{"compound": "platinum palladium telluride PtPdTe4", "space_group": "P-3m1", "system": "S_Te (next to 3 Pt), on 1 of 16 sublattice sites", "method": "DFT-PBEsol", "length of lattice vector a [Å]": 4.008, "c lattice constant [Å]": 10.24, "mean dopant-site bond length (CN = 3) [Å]": 2.480, "relative change in mean atomic volume [%]": -1.491}
{"compound": "SnSi2GeO8", "space_group": "P-1", "method": "TASK", "calculated band gap [eV]": 4.28}